DFT results

## SiO₂(101) (α-cristobalite, 4.9 single silanols/nm²), band of the antisymmetric Si-O stretch of O bonded to C and Si (mixed with the skeletal bend at Si bonded to C and three O; 2 modes per cell) at the reacting site after the step O-H* + Si(nPr)(OMe)3 → O-Si(nPr)(OMe)2* + MeOH, 1.6 nm² cell
GGA-PBEsol results
remark: such values missed their lab check in r2SCAN+rVV10; the product may have lower forms
intensity-weighted centroid of the harmonic frequencies: 787 cm⁻¹